First-principles data

With PBEsol on rescaled r²SCAN geometries, we obtain for S trapped at a vacancy of Si in TaSi2 (P6222) (S next to 5 Ta and 7 Si, including the vacancy's formation, S taken from H2S with release of H2, removed Si referred to the pure element) (remark: not checked against measurements) a solution energy (without zero-point energy) of 1.05 eV and a solution energy (with zero-point energy from r2SCAN) of 0.96 eV.
With RPBE on r²SCAN geometries, we obtain for a Mo dopant on an Al site in cubic AuAl<sub>2</sub> (purple plague) (Fm-3m) (remark: not checked against measurements; a moment differs between the k-meshes; may not be converged with the cell's size) a solution energy (against bulk Mo and bulk Al) of 2.63 eV.
With r²SCAN+rVV10 on r²SCAN geometries, we obtain for interstitial La in amorphous CaMgSi<sub>2</sub>O<sub>6</sub> (charge +1, Fermi level at the gap centre, ⟨lowest-energy site⟩ averaged over the simulation cells) (remark: not checked against measurements; a learned potential made the glass) a solution energy (against bulk La) of -3.06 eV and a solution energy (against a free La atom) of -7.27 eV.
Calculations on a Si dopant on an Al site in cubic PtAl<sub>2</sub> (platinum dialuminide) (Fm-3m) with RPBE on r²SCAN geometries (remark: not checked against measurements) yield a solution energy (against bulk Si and bulk Al) of 0.46 eV.
With optB86b-vdW on r²SCAN geometries, we obtain for W on Ni's site in Ni2Si (Pnma) (the lowest of the inequivalent sites) (remark: not checked against measurements) a solution energy (against bulk W and bulk Ni) of 1.45 eV.
With RPBE on rescaled r²SCAN geometries, we obtain for the V_Mo–Ar complex in cubic Mo<sub>3</sub>Al (Pm-3n) (Ar at Mo vacancy, 6 Mo and 4 Al neighbours, vacancy formation included, Ar gas and elemental Mo references) (remark: not checked against measurements) a solution energy (without zero-point energy) of 9.32 eV and a solution energy (with zero-point energy from r2SCAN) of 9.35 eV.
With r²SCAN+rVV10, we obtain for one Kr atom in amorphous Zr2Al2O7 (at one cell's lowest site, centred 1.58 Å from the nearest atom of the undisturbed glass, closest contact Kr to O 2.58 Å) (remark: not checked against measurements; a learned potential made the glass; bonds of the glass change) a solution energy (from the free gas, negative if bound) of 2.79 eV and a zero-point correction to the solution energy of 0.03 eV.
Calculations on one Ar atom in LaAlO<sub>3</sub> glass (most favorable site in one cell, center to nearest glass atom 2.52 Å before insertion, shortest contact after insertion 2.73 Å for Ar–O) with PBE0-D3(BJ) on r²SCAN+rVV10 geometries (remark: not checked against measurements; a learned potential made the glass) yield a solution energy (from the free gas, negative if bound) of 0.80 eV.
With DD-PBE0 on r²SCAN geometries, we obtain for interstitial La in amorphous SnO<sub>2</sub> (charge +3, Fermi level at the gap centre, ⟨lowest-energy site⟩ averaged over the simulation cells) (remark: not checked against measurements; a learned potential made the glass) a solution energy (against a free La atom) of -14.60 eV.
Calculations on a Mn dopant on a Zr site in orthorhombic ZrSi<sub>2</sub> (zirconium disilicide) (Cmcm) with optB86b-vdW on r²SCAN geometries (remark: not checked against measurements) yield a solution energy (against bulk Mn and bulk Zr) of 2.90 eV.
Calculations on a Cd interstitial in trigonal Ta<sub>2</sub>N (ditantalum nitride) (P-31m) with optB86b-vdW on r²SCAN geometries (remark: not checked against measurements) yield a solution energy (against bulk Cd) of 8.63 eV.
With r2SCAN, we obtain for P trapped at a vacancy of Co in CoAl (Pm-3m) (P next to 8 Al and 6 Co, including the vacancy's formation, P taken from P2 gas, removed Co referred to the pure element) (remark: not checked against measurements; run without spin, though r2SCAN would give the crystal moments) a solution energy (without zero-point energy) of 1.75 eV and a solution energy (with zero-point energy) of 1.78 eV.